Simulation summary

[r2SCAN+rVV10] monoclinic sulfurous oxychloride (SOCl2) [P21/c, No. 14]: field gradient Vzz (S) = -19.1 ×10²¹ V/m², field gradient's asymmetry (S) = 0.16, quadrupole coupling size (S) = 32.0 MHz, highest NQR line (S) = 16.1 MHz, field gradient Vzz (O) = 9.80 ×10²¹ V/m², field gradient's asymmetry (O) = 0.34
[r2SCAN+U] tetragonal BaCrF4 [I4/mcm, No. 140]: field gradient Vzz (Ba) = 5.18 ×10²¹ V/m², field gradient's asymmetry (Ba) = 0.00, quadrupole coupling size (Ba) = 29.5 MHz, highest NQR line (Ba) = 14.8 MHz, field gradient Vzz (Cr) = 2.25 ×10²¹ V/m², field gradient's asymmetry (Cr) = 0.25
[r²SCAN] Au4GaSb [P-1]: field gradient Vzz (Ga) = -10.4 ×10²¹ V/m², field gradient's asymmetry (Ga) = 0.45, quadrupole coupling size (Ga) = 43.1 MHz, highest NQR line (Ga) = 22.3 MHz, field gradient Vzz (Sb) = -6.06 ×10²¹ V/m², field gradient's asymmetry (Sb) = 0.46
[r2SCAN+rVV10] triclinic HoPSe4 [P-1, No. 2]: field gradient Vzz (P) = -1.55 ×10²¹ V/m², field gradient's asymmetry (P) = 0.42